First-principles data

MgLuIn3Al3 (P-4m2), in the unit cell of MgLuIn3Ga3 | PBE | density of states within about 0.2 eV of the Fermi level: 0.425 states/eV per atom